Simulation summary

Task: estimate the r2SCAN+rVV10 result for Rb2K3AgBr6 (rubidium potassium silver bromide) (No. 12).
Answer: distance to the next valence band 0.22 eV